r2SCAN on r2SCAN+rVV10 geometries run on hexagonal La₂O₃(0001) hydroxylated to 10.0 OH groups/nm², Zr atom (in C9H24N3Zr; bonded to 3 N, and to 2 O of the surface) of the adsorbed product of the step O-H* + Zr(NEtMe)4 → O-Zr(NEtMe)3* + HNEtMe, surface coverage 0.83 nm⁻² (remark: one of several forms of this termination; the surface is metastable, as it has a lower form; the product may have lower forms) finished: Bader charge of Zr (ground state) = 2.46 e
ωB97M-V/SMD//B3LYP-D4 run on the aqueous cleavage of the Si-Sn bond of SiH2(OH)-SnH3 (a cluster model of SiGeSn) by HF2⁻, 3 further explicit waters, etchant at 1 mol/L, associative path (remark: this method missed its lab check; the change with temperature is unreliable; rough, as its top isn't a saddle) finished: Gibbs energy barrier at 80 °C (largest rise from the reactants or any minimum reached first) = 50.7 kJ/mol, log10 of the Eyring rate per bond in s⁻¹ (80 °C, 1 mol/L of etchant) = 5.4